CO₂ (space group P4₂/mnm, no. 136) by r2SCAN+rVV10 => rigidity modulus 6 GPa, Young's modulus E 14 GPa; vs lab value: CO2 (solid, Pa-3): Young's modulus 13.12 GPa (80 K)